Computed values

crystal	space group	functional	result
Pd12Cu6Te	R-3	r²SCAN	4d orbital population per Pd atom (occupied states) 9.4; occupied Pd 4d band center relative to the Fermi level -2.60 eV; 3d orbital population per Cu atom (occupied states) 9.8; occupied Cu 3d band center relative to the Fermi level -2.09 eV; 5s orbital population per Te atom (occupied states) 1.7; occupied Te 5s band center relative to the Fermi level -12.74 eV
Hf2NiCu3In2	P3m1	r²SCAN	mean Bader atomic volume of hafnium 14.8 Å³; mean Bader atomic volume of nickel 15.6 Å³; mean Bader atomic volume of copper 15.3 Å³; mean Bader atomic volume of indium 19.2 Å³